Simulation summary

When a Ga atom (bonded to 6 O; 2.79 Å from the defect) at interstitial H (charge +1; as a hydroxyl; nearest metals Ga at 2.5 Å, Zn at 2.6 Å, Zn at 2.7 Å, Ga at 2.8 Å and Zn at 3.0 Å) in amorphous Ga-Zn-O with Ga:Zn = 1:2 is calculated with r²SCAN (remark: such values missed their lab check; a learned potential made the glass; includes a lasting rearrangement of the glass), the ⁷¹Ga quadrupolar coupling constant C_Q is 9.1 MHz and the EFG asymmetry parameter η is 0.43.